Simulation summary

DFT-LDA run on tetragonal TlGaTe₂ (thallium gallium telluride) [I4/mcm, #140] (remark: doubtful: it includes the strain energy of another functional's geometry) finished: ΔE_f = -0.28 eV per atom